Crystal; Method; Equilibrium interface separation d_eq [angstrom]
KCl(110)–Rh(111) interface; r2SCAN+rVV10; 2.64